Computed values

Sc11Pd4In9 [Cmmm] by r2SCAN → average Sc Bader charge 1.45 e, average Pd Bader charge -1.65 e, average In Bader charge -1.04 e
KAgBiF5 [C2/c] by r2SCAN → average K Bader charge 0.90 e, average Ag Bader charge 0.76 e, average Bi Bader charge 2.24 e, average F Bader charge -0.78 e
C8H4Br3N [P21/c] by r2SCAN+rVV10 → average C Bader charge 0.09 e, average H Bader charge 0.20 e, average N Bader charge -1.33 e, average Br Bader charge -0.07 e
NiRhIr2 [C2/m] by r2SCAN → average Ni Bader charge 0.33 e, average Rh Bader charge 0.04 e, average Ir Bader charge -0.18 e
AgCrIO6 [P-31c] by r2SCAN → average Ag Bader charge 0.99 e, average Cr Bader charge 1.98 e, average I Bader charge 3.54 e, average O Bader charge -1.08 e
Sc2AgAl8 [P4/mmm] by r2SCAN → average Sc Bader charge 1.28 e, average Ag Bader charge -2.74 e, average Al Bader charge 0.02 e
C13H14N6O2 [P-1] by r2SCAN+rVV10 → average C Bader charge 0.43 e, average H Bader charge 0.10 e, average O Bader charge -1.19 e, average N Bader charge -0.75 e
Rb2PuI4Br2 [C2/m] by r2SCAN+U → average Rb Bader charge 0.87 e, average Pu Bader charge 1.94 e, average I Bader charge -0.60 e, average Br Bader charge -0.65 e
La3Ni2Cu9 [Immm] by r2SCAN → average La Bader charge 1.42 e, average Ni Bader charge -0.36 e, average Cu Bader charge -0.39 e
Ge2VO6 [P21/c] by r2SCAN+U → average Ge Bader charge 2.54 e, average V Bader charge 2.26 e, average O Bader charge -1.22 e
PbPtH2F8 [C2/m] by r2SCAN+rVV10 → average Pb Bader charge 1.67 e, average Pt Bader charge 2.03 e, average H Bader charge 0.75 e, average F Bader charge -0.65 e
Zn3WN4 [Pmn21] by r2SCAN → average Zn Bader charge 1.16 e, average W Bader charge 2.49 e, average N Bader charge -1.49 e
Li4HoEr3S8 [R-3m] by r2SCAN → average Li Bader charge 0.91 e, average Ho Bader charge 1.95 e, average Er Bader charge 1.96 e, average S Bader charge -1.43 e
LaMg8Ni4 [I4/mmm] by r2SCAN → average La Bader charge 1.03 e, average Mg Bader charge 1.25 e, average Ni Bader charge -2.77 e
Cu2HgSiTe2Se2 [C2] by r2SCAN+rVV10 → average Cu Bader charge 0.32 e, average Hg Bader charge 0.28 e, average Si Bader charge 1.42 e, average Te Bader charge -0.34 e, average Se Bader charge -0.84 e
Hf2CuAl3 [P63/mmc] by r2SCAN → average Hf Bader charge 0.96 e, average Cu Bader charge -1.71 e, average Al Bader charge -0.07 e